Calculated properties

At the r²SCAN level, monoclinic GeSi3C3Sn (Cm) (-0.5% biaxial strain in the (100) plane) shows a longest distance from Ge to its first shell of neighbours of 2.494 Å and a strain normal to the (100) plane of 0.138 %.

At the GGA-PBEsol level, monoclinic SnGeSiN4 (Pm) (-0.5% uniaxial strain along [100]) shows a longest distance from Ge to its first shell of neighbours of 1.885 Å and a mean transverse strain of 0.125 %.

According to GGA-PBEsol, orthorhombic Si5Ge2CSn2 (Imm2) has a longest distance from Ge to its first shell of neighbours of 2.433 Å.

At the GGA-PBE level, monoclinic ordered Ge1.5Si1.5N4 (C2) (+1% uniaxial strain along [100]) shows a longest distance from Ge to its first shell of neighbours of 1.882 Å and a mean transverse strain of -0.242 %.

According to GGA-PBEsol, orthorhombic ZnGeN2 (+1.5% biaxial strain in the (001) plane) has a longest distance from Ge to its first shell of neighbours of 1.893 Å and a strain normal to the (001) plane of -0.770 %.

According to GGA-PBE, orthorhombic ordered Ge0.375Si0.625 (Cmm2) (at 4 GPa) has a longest distance from Ge to its first shell of neighbours of 2.427 Å and a change in volume of -4.499 %.

At the GGA-PBE level, orthorhombic Ge2N2O (Cmc2_1) shows a longest distance from Ge to its first shell of neighbours of 1.851 Å.

At the GGA-PBEsol level, Ti3MoSi3Ge (Pmm2) (+2.4% biaxial strain in the (001) plane) shows a longest distance from Ge to its first shell of neighbours of 2.925 Å and a strain normal to the (001) plane of -2.285 %.

At the GGA-PBEsol level, orthorhombic ordered TiSi0.5Ge0.5 (Pmmm) (-2% uniaxial strain along [001]) shows a longest distance from Ge to its first shell of neighbours of 2.854 Å and a mean transverse strain of 0.618 %.

According to GGA-PBE, orthorhombic ordered Si0.125Ge0.875 (Pmm2) (+1% biaxial strain in the (100) plane) has a longest distance from Ge to its first shell of neighbours of 2.519 Å and a strain normal to the (100) plane of -0.503 %.

At the GGA-PBEsol level, orthorhombic GeSi5 (Imm2) (at 4 GPa) shows a longest distance from Ge to its first shell of neighbours of 2.367 Å and a change in volume of -3.996 %.

At the GGA-PBEsol level, Pt2Ni2GeSi3 (Pm) (+1.6% biaxial strain in the (001) plane) shows a longest distance from Ge to its first shell of neighbours of 2.858 Å and a strain normal to the (001) plane of -1.611 %.